Calculated properties

Formula & Symmetry & System & Theory & Remark & Result \\
\hline
perovskite YTiO$_{3}$ & - & Cl replacing O (5-fold site), substituted fraction x = 1/24 & vdW-DF2 & doubtful: the moment doesn't fit the electron count, so bands are partly filled on this k-mesh & computed gap between filled and empty levels 0.000 eV \\
ordered Ga$_{0.75}$Al$_{0.25}$As$_{0.5}$Sb$_{0.5}$ & P1 & - & r2SCAN+D4 & - & computed gap between filled and empty levels 0.022 eV \\
strontium dialuminate (SrAl$_{4}$O$_{7}$) & C2/c & Pb replacing Al (site 1 of 2), substituted fraction x = 1/16 & DD-RSH-CAM & - & computed gap between filled and empty levels 3.930 eV; net spin moment of the cell 1 μB; largest spin moment on one atom 0.315 μB \\
NaMg$_{7}$C$_{12}$ & C2/m & closely spaced impurity pair & optB86b-vdW & doubtful & computed gap between filled and empty levels 0.000 eV \\
GaB$_{2}$P$_{3}$ & P3m1 & Zn replacing Ga (site 1 of 2), substituted fraction x = 1/8 & r2SCAN+D3(BJ)+SOC & - & computed gap between filled and empty levels 0.000 eV \\
Rh2O3(II)-type ferric oxide & - & Cl replacing O (site 1 of 2), substituted fraction x = 1/24 & DFT-r2SCAN & - & computed gap between filled and empty levels 0.000 eV \\
Ga7P3As2Sb2 & Cm & - & DFT-HSE06 & - & computed gap between filled and empty levels 0.101 eV \\
Sn3Ge4 & Cm & neutral Ge vacancy (site 4 of 8), 42-atom cell & rev-vdW-DF2 & - & computed gap between filled and empty levels 0.000 eV \\
ScZn2SbO6 & R3 & neutral Zn vacancy (site 2 of 2), 40-atom cell & RS-DDH & doubtful: the k-mesh, or the interpolation on it, may be too coarse & computed gap between filled and empty levels 0.719 eV \\
In3Al3N4P2 & P1 & Se substituting for P (next to 4 Al), 1 in 4 & DFT (LDA) & - & computed gap between filled and empty levels 0.000 eV \\
copper cobalt tin selenide (Cu$_{2}$CoSnSe$_{4}$) & I$\bar{4}$2m & Bi replacing Sn, substituted fraction x = 1/4 & DFT-HSE06 & doubtful: the moment doesn't fit the electron count, so bands are partly filled on this k-mesh & computed gap between filled and empty levels 0.000 eV; net spin moment of the cell 0.500 μB; largest spin moment on one atom 2.500 μB \\
IGZO (InGaZnO$_{4}$) & R3m & Er replacing In, substituted fraction x = 1/4 & r2SCAN0 & - & computed gap between filled and empty levels 4.329 eV; net spin moment of the cell 3 μB; largest spin moment on one atom 2.943 μB \\
Ba$_{3}$SiO & Imma & Ge replacing Si, substituted fraction x = 1/6 & DFT-PBEsol & - & computed gap between filled and empty levels 0.000 eV \\
Ga3Al2N2As3 & Cm & neutral Ga vacancy (site 3 of 3), 40-atom cell & DFT (LDA) & - & computed gap between filled and empty levels 0.000 eV \\
GeSH$_{2}$ & Cm & neutral antisite S on the Ge sublattice, 36-atom supercell & r2SCAN0 & - & computed gap between filled and empty levels 2.271 eV; net spin moment of the cell 2 μB; largest spin moment on one atom 0.531 μB \\
Ba5Ta4O15 & P-3m1 & Cs substituting for Ba (site 1 of 3), 1 in 5 & DFT-HSE06 & - & computed gap between filled and empty levels 0.000 eV; net spin moment of the cell 1 μB; largest spin moment on one atom 0.201 μB \\